Simulation summary

formula; symmetry; method; theoretical VBM–CBM gap [eV]
ThRu₂P₂ (thorium ruthenium phosphide); Pnma; HSE; 0.56
Cd₄BeSe₅ (cadmium beryllium selenide); I-4; HSE; 1.93
BiMoO₄ (bismuth molybdenum oxide); Cmcm; r2SCAN+rVV10; 0.00
alpha-NaAlO2; R-3m; HSE; 6.95